| crystal | space group | system | theory | density of states within about 0.2 eV of the Fermi level [states/eV per atom] |
|---|---|---|---|---|
| GaSrZn₃ | I4mm | (110) in-plane biaxial strain of +1.5% | v2-sregTM | 0.454 |
| MgLa2Zn3 | P4/mmm | +3% shear strain between [110] and [001] | rev-vdW-DF2 | 0.785 |